{"compound": "BrFTl2", "space_group": "#166", "method": "MS2", "me* [m_e]": 0.31}
{"compound": "potassium copper carbide (KCuC2)", "space_group": "#123", "method": "SG4", "me* [m_e]": 0.54}
{"compound": "Al3GaP2Sb2", "space_group": "#8", "method": "PBEsol", "me* [m_e]": 0.21}
{"compound": "Mg2Ge4Te3Se3", "space_group": "Cm", "method": "TM", "remark": "doubtful", "me* [m_e]": 0.21}
{"compound": "copper thallium aluminum sulfide (Cu2TlAlS4)", "space_group": "#121", "method": "HSE12s", "me* [m_e]": 0.21}
{"compound": "AlSiTe3", "space_group": "#12", "method": "r2SCAN+rVV10", "me* [m_e]": 0.44}
{"compound": "BaIO6Rh", "space_group": "#149", "method": "AM05", "me* [m_e]": 1.21}
{"compound": "yttrium gallium aluminum antimonide (Y2Ga2AlSb5)", "space_group": "#160", "method": "PBEsol", "me* [m_e]": 0.06}